[harmonic transition-state theory on optB88-vdW//rev-vdW-DF2] HCHO* dissociation to CH2* + O* on the RhAl(110) surface exposing both Al and Rh (remark: the same calculation in rev-vdW-DF2 missed its lab check on barriers): log10 of the forward rate constant in s⁻¹ (200 °C) = 8.7, log10 of the forward rate constant in s⁻¹ (300 °C) = 9.5, log10 of the forward rate constant in s⁻¹ (400 °C) = 10.1, log10 of the backward rate constant in s⁻¹ (300 °C, per site at unit coverages) = 4.9, log10 of the reaction probability per collision from the gas (300 °C) = 0.0
[DFT (r2SCAN)] amorphous In-Ga-Zn oxide (In:Ga:Zn = 1:3:2), O atom (bonded to 1 Ga and 2 Zn; 3.82 Å from the defect) at an O vacancy holding one H (charge +1; as H on metal; the missing O was bonded to 1 In, 1 Ga and 2 Zn; nearest metals Ga at 1.7 Å, Zn at 2.1 Å, Zn at 2.3 Å, In at 2.8 Å and Ga at 3.5 Å) (remark: not checked against measurements; a learned potential made the glass; without the cell's charged background, about 0.2 eV higher per unit of positive charge; with the core hole its sign may differ): initial-state O 1s binding-energy shift (relative to its element's mean in the defect-free film) = -0.61 eV, initial-state O 1s binding-energy shift (relative to the same atom without the defect) = -0.02 eV
[scalar-relativistic CCSD(T)] an isolated pair of neutral Mn and Kr atoms, lowest electronic state found, relative to the separate atoms (remark: not checked against measurements): interaction energy (1.4 Å apart) = 24.69 eV, interaction energy (1.6 Å apart) = 12.18 eV, interaction energy (1.8 Å apart) = 6.149 eV, interaction energy (2 Å apart) = 3.294 eV, interaction energy (2.2 Å apart) = 1.892 eV, interaction energy (2.4 Å apart) = 1.155 eV
[transition-state theory on rev-vdW-DF2//r2SCAN+rVV10] pristine Si–Co–Si trilayer-terminated CoSi2(111), butanethiol adsorbed, surface cell area 1.10 nm² (remark: not checked against measurements): Arrhenius activation energy of molecular desorption (250 °C) = 1.01 eV, log10 of the rate constant of molecular desorption in s⁻¹ (150 °C) = 5.8, log10 of the rate constant of molecular desorption in s⁻¹ (250 °C) = 8.2, log10 of the rate constant of molecular desorption in s⁻¹ (350 °C) = 9.7, log10 of the rate constant of molecular desorption in s⁻¹ (450 °C) = 10.8
[r2SCAN-D4//ωB97X-D3(BJ)] TaO + H⁺ + 2e⁻ channel in the electron ionization of gas-phase Ta(O)H (remark: not checked against measurements; a ground state's spin is unsure): thermochemical threshold energy at 0 K = 16.36 eV
[rev-vdW-DF2] CH2/t-WSi2(112) (Si-terminated) (remark: the surface itself rearranges): shortest bond from adsorbate C to surface Si = 1.90 Å, C-H bond length within the adsorbate = 1.10 Å
[DFT (r2SCAN)] an O vacancy in amorphous InGaZnO4 of low density (4.75 g/cm³), 168-atom sample no. 5, Fermi level at the conduction band minimum, against ½O2 (remark: a learned potential made the glass; not checked against measurements; corrected for the glass's own relaxation): lowest formation energy plus long-range migration barrier (charge +2) = 4.13 eV
[PBE0-D3(BJ)/SMD//B3LYP-D4] splitting of Si(CH3)2F–OSiH3 (a cluster mimicking low-k organosilica) at the Si–O bond by H3PO4 under aqueous conditions, 3 additional explicit water molecules, 1 M etchant, associative mechanism (remark: this method missed its lab check): Gibbs energy barrier at 25 °C (largest rise from the reactants or any minimum reached first) = 82.4 kJ/mol, log10 of the Eyring rate per bond in s⁻¹ (25 °C, 1 mol/L of etchant) = -1.6